DFT results

Q: What does DD-PBE0 on HSE06 geometries give for interstitial O in α-Al2O3 (R-3c) (charge +2, spin 1, about C1 symmetry, nucleus: O with 1 O at 1.33 Å and 1 Al at 1.87 Å, part of the defect and with the most spin) (remark: a lower, rearranged state exists; the ground state is unsure)?
A: The ¹⁷O A_iso is -65.4 MHz, the oxygen-17 anisotropic hyperfine constant b, defined by A∥ = a + 2b is -40.8 MHz, the e²qQ/h for ¹⁷O is -12.2 MHz and the net spin within the atom's Voronoi cell is 0.707 electrons.

Q: What does DD-PBE0 on HSE06 geometries give for N replacing O complexed with N replacing O in ZnGaInO₄ (P2/m, no. 10) (Ga and Zn ordered in rows, charge +3, spin 1/2, on the O site with 2 Ga and 2 Zn at a mean 1.99 Å and the O site with 1 Ga and 3 In at a mean 2.15 Å, about Cs symmetry, nucleus: O with 1 Zn at 1.94 Å and 3 In at 2.14 to 2.30 Å, 2.76 Å from the atom with the most spin, mean of 2 alike)?
A: The ¹⁷O A_iso is -0.38 MHz, the oxygen-17 anisotropic hyperfine constant b, defined by A∥ = a + 2b is -3.24 MHz, the e²qQ/h for ¹⁷O is 1.53 MHz and the net spin within the atom's Voronoi cell is 0.018 electrons.

Task: estimate the DD-PBE0 on HSE06 geometries result for Sc on Si's site in α-quartz SiO2 (P3221) (charge 0, spin 1/2, about C1 symmetry, nucleus: O with 2 Si at 1.60 to 1.63 Å, 2.52 Å from the atom with the most spin) (remark: HSE06, which gave the structure, may spread the hole too far).
Answer: ¹⁷O A_iso -6.44 MHz, oxygen-17 anisotropic hyperfine constant b, defined by A∥ = a + 2b -12.0 MHz, e²qQ/h for ¹⁷O -5.37 MHz and net spin within the atom's Voronoi cell 0.060 electrons

Q: What does r²SCAN on HSE06 geometries give for the O self-interstitial in ordered Hf₀.₅Zr₀.₅O₂ (Pc, no. 7) (polar orthorhombic phase, Hf and Zr in alternate (001) planes, charge +1, spin 1/2, about C1 symmetry, nucleus: O with 2 Hf at 2.06 to 2.16 Å and 1 Zr at 2.14 Å, 2.54 Å from the atom with the most spin) (remark: this charge is never the stable one; in a test radical the isotropic part was over 25% off the all-electron value)?
A: The ¹⁷O A_iso is -10.8 MHz and the oxygen-17 anisotropic hyperfine constant b, defined by A∥ = a + 2b is -7.58 MHz.

Task: estimate the r²SCAN on HSE06 geometries result for C replacing O complexed with an interstitial F atom in monoclinic HfO₂ (P2₁/c, no. 14) (charge 0, spin 1/2, on the O site with 3 Hf at a mean 2.08 Å, about C1 symmetry, nucleus: O with 3 Hf at 2.02 to 2.11 Å, 2.69 Å from the atom with the most spin) (remark: a lower, rearranged state exists; in a test radical the isotropic part was over 25% off the all-electron value).
Answer: ¹⁷O A_iso -9.54 MHz and oxygen-17 anisotropic hyperfine constant b, defined by A∥ = a + 2b -3.04 MHz

Task: estimate the DD-PBE0 on HSE06 geometries result for N replacing O complexed with an interstitial H atom in zircon-type HfSiO₄ (charge -1, spin 1/2, about C1 symmetry, nucleus: O with 1 Si at 1.60 Å and 2 Hf at 2.18 to 2.22 Å, 2.18 Å from the atom with the most spin) (remark: this charge is never the stable one).
Answer: ¹⁷O A_iso 7.32 MHz, oxygen-17 anisotropic hyperfine constant b, defined by A∥ = a + 2b -1.87 MHz and net spin within the atom's Voronoi cell 0.045 electrons

Task: estimate the HSE06 result for an interstitial H atom in sinoite (Si₂N₂O) (charge 0, spin 1/2, about Cs symmetry, nucleus: O with 2 Si at 1.62 Å, 2.44 Å from the atom with the most spin) (remark: this charge is never the stable one).
Answer: ¹⁷O A_iso -16.0 MHz, oxygen-17 anisotropic hyperfine constant b, defined by A∥ = a + 2b -3.59 MHz, e²qQ/h for ¹⁷O -5.41 MHz, asymmetry parameter η 0.04, net spin within the atom's Voronoi cell 0.020 electrons and s-projected spin magnetization within the atom's PAW sphere 0.002 electrons

Q: What does r²SCAN on HSE06 geometries give for Ge replacing Zr in m-ZrO₂ (charge -1, spin 1/2, about C1 symmetry, nucleus: O with 1 Ge at 1.84 Å and 2 Zr at 2.07 to 2.17 Å, 1.84 Å from the atom with the most spin) (remark: this charge is never the stable one; in a test radical the isotropic part was over 25% off the all-electron value)?
A: The ¹⁷O A_iso is -48.4 MHz and the oxygen-17 anisotropic hyperfine constant b, defined by A∥ = a + 2b is -13.2 MHz.

Task: estimate the PBEsol on HSE06 geometries result for Fe replacing Ga in β-Ga₂O₃ (charge +1, spin 2, on the Ga site with 6 O at a mean 2.00 Å, about C1 symmetry, nucleus: O with 3 Ga at 1.90 to 2.18 Å and 1 Fe at 1.91 Å, 1.91 Å from the atom with the most spin) (remark: the ground state is unsure).
Answer: ¹⁷O A_iso -4.40 MHz, oxygen-17 anisotropic hyperfine constant b, defined by A∥ = a + 2b 1.41 MHz, e²qQ/h for ¹⁷O -3.13 MHz and net spin within the atom's Voronoi cell 0.016 electrons

Q: What does PBEsol on HSE06 geometries give for N on O's site next to N on O's site in bixbyite In2O3 (Ia-3) (charge +1, spin 1/2, about C2 symmetry, nucleus: O with 4 In at 2.12 to 2.27 Å, 3.28 Å from the atom with the most spin, mean of 2 alike)?
A: The ¹⁷O A_iso is -12.1 MHz, the oxygen-17 anisotropic hyperfine constant b, defined by A∥ = a + 2b is -3.17 MHz, the e²qQ/h for ¹⁷O is -1.45 MHz and the net spin within the atom's Voronoi cell is 0.021 electrons.

Task: estimate the DD-PBE0 on HSE06 geometries result for a vacant O site complexed with a vacant O site in wurtzite ZnO (charge +1, spin 1/2, about C1 symmetry, nucleus: O with 4 Zn at 1.93 to 2.01 Å, 3.22 Å from the atom with the most spin) (remark: this charge is never the stable one).
Answer: ¹⁷O A_iso -20.3 MHz, oxygen-17 anisotropic hyperfine constant b, defined by A∥ = a + 2b -4.26 MHz, e²qQ/h for ¹⁷O -0.81 MHz and net spin within the atom's Voronoi cell 0.028 electrons

Q: What does r²SCAN on HSE06 geometries give for N replacing O complexed with a vacant O site in rutile GeO₂ (charge +2, spin 1/2, about C2v symmetry, nucleus: O with 3 Ge at 1.88 to 1.92 Å, 2.58 Å from the atom with the most spin, mean of 4 alike) (remark: in a test radical the isotropic part was over 25% off the all-electron value)?
A: The ¹⁷O A_iso is -7.84 MHz and the oxygen-17 anisotropic hyperfine constant b, defined by A∥ = a + 2b is -5.51 MHz.

Q: What does HSE06 give for a vacancy of Ti in rutile TiO2 (P42/mnm) (charge 0, spin 1, about C1 symmetry, nucleus: O with 2 Ti at 1.79 to 1.81 Å, 2.45 Å from the atom with the most spin) (remark: the state is in doubt)?
A: The ¹⁷O A_iso is -2.81 MHz, the oxygen-17 anisotropic hyperfine constant b, defined by A∥ = a + 2b is -2.22 MHz, the e²qQ/h for ¹⁷O is -0.65 MHz, the asymmetry parameter η is 0.43, the net spin within the atom's Voronoi cell is 0.023 electrons and the s-projected spin magnetization within the atom's PAW sphere is 0.001 electrons.

Q: What does DD-PBE0 on HSE06 geometries give for an interstitial H atom complexed with an interstitial H atom in periclase (MgO) (charge -1, spin 1/2, about D2h symmetry, nucleus: O with 4 Mg at 1.90 to 2.04 Å and 2 H at 2.02 Å, 2.02 Å from the atom with the most spin, mean of 2 alike) (remark: this charge is never the stable one)?
A: The ¹⁷O A_iso is 4.73 MHz, the oxygen-17 anisotropic hyperfine constant b, defined by A∥ = a + 2b is -6.22 MHz, the e²qQ/h for ¹⁷O is 3.16 MHz and the net spin within the atom's Voronoi cell is 0.032 electrons.

Task: estimate the PBEsol on HSE06 geometries result for a vacant Ti site in tetragonal TiSrO₃ (charge -3, spin 1/2, about C1 symmetry, nucleus: O with 1 Ti at 1.94 Å and 4 Sr at 2.44 to 3.05 Å, with the most spin) (remark: this charge is never the stable one; some of the distortion may be the host's own).
Answer: ¹⁷O A_iso -17.7 MHz, oxygen-17 anisotropic hyperfine constant b, defined by A∥ = a + 2b -83.7 MHz, e²qQ/h for ¹⁷O -9.42 MHz and net spin within the atom's Voronoi cell 0.567 electrons